binary-encounter-Bethe (BEB) theory on G0W0 levels//ωB97X-D3(BJ) gives gaseous Ga(MeCp)Me2 (name: dimethyl(methylcyclopentadienyl)gallium) (remark: not checked against measurements) a total electron ionization cross section at 10 eV of 0.736 Å², a total electron ionization cross section at 12 eV of 1.85 Å², a total electron ionization cross section at 15 eV of 4.51 Å², a total electron ionization cross section at 20 eV of 10.1 Å², a total electron ionization cross section at 30 eV of 18.0 Å² and a total electron ionization cross section at 50 eV of 24.1 Å².